elementary step CH3CH* + * → CH3C* + H* on tetragonal WSi2(112) with Si termination by r²SCAN+rVV10//rev-vdW-DF2 (remark: not checked against measurements; the surface itself rearranges) → reaction energy (each species adsorbed separately) -0.37 eV
ion-pair production in the gas phase (e + Ge(OH)4 → Ge(OH)3⁺ + OH⁻ + e) by B2GP-PLYP-D3(BJ)//ωB97X-D3(BJ) (remark: not checked against measurements) → thermochemical threshold energy at 0 K 10.38 eV
pristine molybdenum (110) substrate, Ti atom (in Cl3Ti; bonded to 3 Cl, and to 3 Mo of the surface) of the adsorbed product of the step TiCl4 → TiCl3* + Cl*, coverage 0.89 per nm² by RPBE ΔSCF on r²SCAN+rVV10 geometries (remark: not checked against measurements; the product may have lower forms; less sure for a transition metal in a compound) → core-level Ti 2p3/2 binding-energy shift (relative to Ti bonded to 4 Cl in gaseous TiCl4, after adding the adsorbate-free surface's work function) -6.04 eV
InGaZnO4 (amorphous, quench rate = 3 K/ps), In atom (neighbours O at 2.05, 2.08, 2.16, 2.19 and 2.29 Å; nearest metal In at 3.14 Å; 4.93 Å from the defect) at an O vacancy (charge +1; the missing O was bonded to 1 In, 1 Ga and 2 Zn; nearest metals Ga at 1.8 Å, Zn at 1.9 Å, In at 2.5 Å, Zn at 2.8 Å and Ga at 3.6 Å) by HSE06 on r²SCAN geometries (remark: a learned potential made the glass; it may ionize in a larger cell; this form is never the stable one in HSE06) → net s spin on the atom (in its PAW sphere) 0.006 electrons, net p spin on the atom (in its PAW sphere) 0.003 electrons, net d spin on the atom (in its PAW sphere) 0.000 electrons
amorphous In-Ga-O with In:Ga = 2:1, In atom (neighbours O at 2.03, 2.11, 2.11, 2.21 and 2.23 Å; nearest metal Ga at 2.97 Å; 4.57 Å from the defect) at an O vacancy (charge +1; the missing O was bonded to 2 In and 2 Ga; nearest metals In at 1.8 Å, Ga at 2.0 Å, In at 2.3 Å, Ga at 2.8 Å and Ga at 3.4 Å) by HSE06 on r²SCAN geometries (remark: not checked against measurements; a learned potential made the glass; it may ionize in a larger cell; this method's Ga and In couplings were 30 to 70% too small in two measured radicals; the isotropic part lacks core polarization; this form is never the stable one in HSE06) → isotropic ¹¹⁵In hyperfine coupling 128 MHz, principal ¹¹⁵In hyperfine value (smallest in size) 125 MHz, principal ¹¹⁵In hyperfine value (middle in size) 125 MHz, principal ¹¹⁵In hyperfine value (largest in size) 133 MHz
monoclinic zirconia (space group P21/c), V_O center, charge +1, spin 1/2, on the O site with 3 Zr at a mean 2.09 Å, about C1 symmetry, nucleus: Zr with 6 O at 2.04 to 2.26 Å, with the most spin by r²SCAN on HSE06 geometries (remark: not checked against measurements) → quadrupole coupling eQVzz/h of ⁹¹Zr -54.6 MHz
a-Ta2O5 with an OH site density of 4.7 sites/nm², reaction C4H12NSi* + H2 → C4H13NSi + H* at a full inhibitor layer of bis(dimethylamino)dimethylsilane (bound by SiMe2(NMe2)2 + H* → SiC4H12N* + C2H7N; 3.1 per nm²), 1.27 nm² cell by optB88-vdW//r²SCAN+rVV10 (remark: r2SCAN+rVV10 missed its lab check on layers' densities and losses; one patch of a glass that a learned potential made; the slab has a lower form) → reaction energy (from the separated reactants to the separated products) 1.71 eV
aqueous cleavage of the Si-H bond of Si(SiH3)(PH2)(OH)-H (a cluster model of silicon with phosphorus) by OH⁻, 3 further explicit waters, etchant at 1 mol/L, associative path by ωB97M-V/SMD//B3LYP-D4 (remark: this method missed its lab check) → gas-phase electronic part of the Gibbs energy barrier at 25 °C 40.2 kJ/mol, continuum solvation part of the Gibbs energy barrier at 25 °C 13.5 kJ/mol, zero-point part of the Gibbs energy barrier at 25 °C -6.8 kJ/mol, thermal enthalpy part of the Gibbs energy barrier at 25 °C -3.8 kJ/mol, entropic (-TΔS) part of the Gibbs energy barrier at 25 °C 10.4 kJ/mol
aqueous cleavage of the Si-O bond of SiF-O at a corner of the cage Si4O6, whose other corners bear H (a cluster model of SiO2) by HF with H3O⁺, 3 further explicit waters, etchant at 1 mol/L, its parts already together, associative path by ωB97M-V/SMD//B3LYP-D4 (remark: this method missed its lab check) → Gibbs energy barrier at 25 °C (largest rise from the reactants or any minimum reached first) 47.7 kJ/mol, log10 of the Eyring rate per bond in s⁻¹ (25 °C, 1 mol/L of preassociated etchant) 4.4
one added water molecule (whole or as two hydroxyls) in amorphous Ga-Zn oxide (Ga:Zn = 1:5), Fermi level at the conduction band minimum, against water vapour by HSE06 (remark: a learned potential made the glass; not checked against measurements, and a related check on crystals missed; without dispersion) → standard deviation over sites beside voids of the formation energy (charge 0, as two hydroxyls) 0.32 eV, standard deviation over sites beside voids of the formation energy (charge 0, as a whole molecule) 0.28 eV
Be-doped monoclinic HfO2 (P21/c) with Be on 3.12% of cation sites and charge-compensating vacancies on 1.56% of O sites, clamped to the polar phase's (001) plane at 0% biaxial strain, in its own lowest orientation, one quasi-random Hf31BeO63 cell by HSE06 on r²SCAN+rVV10 geometries (remark: not checked against measurements) → calculated band gap (counting any defect levels) 5.34 eV
monoclinic (P21/c) ZrO2 with Gd on 6.25% of the cation sites and compensating vacancies on 1.56% of the O sites, clamped to the polar phase's (001) plane at -1% biaxial strain, in its own lowest orientation, one quasi-random Zr30Gd2O63 cell by PBEsol (remark: not checked against measurements) → mean static permittivity (at fixed strain) 19.7, static permittivity normal to the film (at fixed strain, with its long axis along the film's normal and its twofold axis in the film's plane) 16.8, mean optical permittivity 5.23, lowest principal static permittivity (at fixed strain) 16.6, middle principal static permittivity (at fixed strain) 20.7, highest principal static permittivity (at fixed strain) 21.7
gaseous Hf(NH2)2(NMe2), name: diamido(dimethylamido)hafnium by ωB97M-V//ωB97X-D3(BJ) → Hf 5d share of the orbital emptied by vertical ionization 58 %, Hf 6s share of the orbital emptied by vertical ionization 36 %, share of the orbital emptied by vertical ionization that lies outside the free atoms' occupied shells 4 %, root-mean-square radius of the orbital emptied by vertical ionization 1.8 Å
polar orthorhombic (Pca21) Hf0.5Zr0.5O2 with N on 3.12% of the anion sites and compensating vacancies on 1.56% of the O sites, stress-free, one quasi-random Hf16Zr16O61N2 cell, single domain, axis 1 the long one and 3 along the polarization as counted from fluorite by r2SCAN (remark: not checked against measurements) → elastic constant C44 86 GPa, elastic constant C55 84 GPa, elastic constant C66 119 GPa
the reaction CH3* → CH2* + H* on Ru(10-15) by rev-vdW-DF2 → C-H distance in the transition state (breaking bond) 1.63 Å, magnitude of the transition state's imaginary frequency (rigid slab) 843 cm-1, net Bader charge on the adsorbate in the transition state -0.35 e, zero-point correction to the forward barrier -0.12 eV
hydroxylated (-111) surface of monoclinic HfO2 with 2.3 terminal and 2.3 bridging OH groups per nm², surface Hf atom (bonded to 6 O, and to Cl of the adsorbate; 1.9 Å below the adsorbate-free surface's top heavy atom; one of 2 alike) beside intact adsorbed MoOCl4, coverage 0.76 per nm² by r²SCAN ΔSCF on r²SCAN+rVV10 geometries (remark: its lab check passed, but had no case like this; partly dissociated, with a bond stretched by over 18%; its calibration, in a metal, may not carry over; a bond of the surface opens; less sure for a transition metal in a compound) → core-level Hf 4f7/2 binding energy (from the vacuum level of the adsorbate-free surface, calibrated to one measured line) 21.26 eV
surface reaction CH3CHCH2(ads) → CH3CHCH(ads) + H(ads) on the Mo/N-terminated (001) plane of β-Mo2N by rev-vdW-DF2 → C-H distance in the transition state (breaking bond) 1.72 Å, magnitude of the transition state's imaginary frequency (rigid slab) 760 cm-1, net Bader charge on the adsorbate in the transition state -0.95 e, zero-point correction to the forward barrier -0.12 eV
amorphous Ga-Zn-O with Ga:Zn = 1:1, Zn atom (bonded to 3 O; to 4 O without the defect; 2.58 Å from the defect) at an O vacancy holding two H (charge +2; as one H on metal and a hydroxyl; the missing O was bonded to 2 Ga and 2 Zn; nearest metals Ga at 1.8 Å, Zn at 2.6 Å, Zn at 2.9 Å, Ga at 3.0 Å and Zn at 3.1 Å) by LAK on r²SCAN geometries (remark: such values missed their lab check; a learned potential made the glass) → quadrupole coupling C_Q of ⁶⁷Zn 52.3 MHz
solid In(C5H10NOS)3 (C5H10NOS has SMILES CCN(CC)C(=O)[S-]), molecular crystal, space group P-1, 2 formula units per primitive cell by rev-vdW-DF2 (remark: this method missed its lab check on differences between like compounds) → change in zero-point energy on sublimation -5.3 kJ/mol
reaction TiBr4(g) + 7/3 [AlI3]2(g) + 7/2 H2(g) → TiAl(s) + 1/6 AlBr3(g) + 7/2 AlBrI2(g) + 7 HI(g) by ωB97M-V with measured sublimation enthalpies and rev-vdW-DF2's formation energy of the solid (remark: this method missed its lab check) → reaction enthalpy at 298 K 7.70 eV
Ni5Al3 (space group Cmmm), jump of one host Al atom into a neighboring Al vacancy, 3.28 Å jump with fractional vector 0, -0.44, 0, from the 4j Al site to an equivalent one, with the a axis shorter than b by RPBE + a wind-force scattering model (remark: the same calculation in r2SCAN missed its lab check; its sign is often wrong in transition metals) → electron-wind coefficient K, the wind's effective charge times the resistivity (negative if pushed along the electron flow) (current along the jump) 103 μΩ cm
an isolated pair of neutral Ar and Rh atoms, lowest electronic state found, head-on collision, by centre-of-mass energy by scalar-relativistic r²SCAN (remark: not checked against measurements) → distance of closest approach (at 1000 eV) 0.567 Å, distance of closest approach (at 3000 eV) 0.3874 Å
gas-phase reaction Cu(nacnac)(PMe3) → Cu(nacnac) + PMe3, nacnac: N,N'-dimethyl-2,4-pentanediiminato by CCSD(T)//PBE0-D3(BJ) → bond dissociation enthalpy at 298 K 136.4 kJ/mol
amorphous Si3N4 with 4.3 NH2 and 4.3 NH per nm², C atom (bonded to 3 H and C; one of 3 alike) of intact adsorbed GaEt3, coverage 0.86 per nm² by HSE06 ΔSCF on r²SCAN+rVV10 geometries (remark: not checked against measurements; one small patch, and a learned potential made the glass; the surface is metastable, as it has a lower form) → core-level C 1s binding-energy shift (relative to C bonded to 3 H and C in gaseous GaEt3) -1.68 eV
anatase TiO2:Al (2 Al replacing Ti, 1 O vacancy, 8-formula-unit cell), lowest arrangement found, stress-free, space group P-1 by r²SCAN+rVV10 (remark: not checked against measurements; the anatase cell is partly reconstructed; a lower form of the anatase cell exists) → shortest lattice constant 3.404 Å, middle lattice constant 3.623 Å, longest lattice constant 10.292 Å, volume per formula unit 30.90 Å³, largest displacement from an ideal site 1.28 Å
AbA BcB AbA BcB polytype of 4-layer MoS2, sites lettered from the bottom, anions in capitals, in an applied vertical field D/ε0, positive upward, atoms held fixed by rev-vdW-DF2 (remark: not checked against measurements) → calculated band gap at -2 V/nm 0.804 eV, calculated band gap at -1 V/nm 0.931 eV, calculated band gap at -0.4 V/nm 0.978 eV, calculated band gap at 0 V/nm 0.991 eV, calculated band gap at 0.4 V/nm 0.984 eV, calculated band gap at 1 V/nm 0.936 eV
amorphous In-Ga-Zn oxide (In:Ga:Zn = 1:3:2), Ga atom (bonded to 4 O; 2.73 Å from the defect) at interstitial H (charge -1; as a hydroxyl; nearest metals Ga at 2.3 Å, Zn at 2.6 Å, Ga at 2.7 Å, Zn at 2.9 Å and Zn at 3.3 Å) by HSE06 on r²SCAN geometries (remark: such values missed their lab check; a learned potential made the glass; metals trap two of the electrons, and in HSE06 such forms are almost never as stable as charge +1) → quadrupole coupling C_Q of ⁷¹Ga 21.1 MHz
unsupported (11-20) slab of corundum-type α-Al2O3 (space group R-3c) containing 6 cation layers, indexed on a 4.8 × 4.8 × 13.0 Å cell, with 2 NH3 taken up on each face per 36 Å² cell by r²SCAN+rVV10 (remark: not checked against measurements; sensitive to the arrangement of H; the k-mesh can miss a band edge) → electron affinity (from the bulk band edge, mean of both faces) -1.67 eV
Ge:As (Fd-3m, [As] = 3.4×10²⁰ cm⁻³, 0.781% of Ge sites), periodic array of neutral dopants, at the undoped r2SCAN lattice, no spin-orbit coupling, conduction band edge taken at L by TASK on r²SCAN geometries (remark: the same calculation in HSE06 missed its lab check; the band edge that is followed isn't the host's outermost in this method) → calculated change in the band gap (undoped host with as many electrons in jellium) -0.006 eV
α-quartz silica, nearest-neighbor H_i–Sn_Si pair, charge 0, spin 1/2, about C1 symmetry by PBEsol on HSE06 geometries → net spin on all the H atoms 0.00 electrons, net spin on all the O atoms 0.53 electrons, net spin on all the Si atoms 0.02 electrons, net spin on all the Sn atoms 0.45 electrons
non-crystalline In–Ga–Zn oxide with [In]:[Ga]:[Zn] = 3:2:1, Ga atom (bonded to 4 O; 3.46 Å from the defect) at an O vacancy (charge +2; the missing O was bonded to 2 In and 1 Ga; nearest metals In at 2.0 Å, In at 2.4 Å, Ga at 2.6 Å, Ga at 3.0 Å and Ga at 3.4 Å) by LAK on r²SCAN geometries (remark: such values missed their lab check; a learned potential made the glass) → quadrupole coupling C_Q of ⁷¹Ga 9.6 MHz
F_O in amorphous In-Ga oxide (In:Ga = 1:5), at an O site originally bonded to Ga at 1.84 Å, Ga at 1.90 Å, Ga at 1.98 Å by DD-PBE0 (remark: a learned potential made the glass; not checked against measurements; one site in one model) → reaction energy of filling the O vacancy (negative if favourable) (from ½F2, charge 0 when empty and +1 when filled, Fermi level at the conduction band minimum) -3.64 eV, reaction energy of filling the O vacancy (negative if favourable) (from ½F2, charge +2 when empty and +1 when filled, Fermi level at the conduction band minimum) -4.93 eV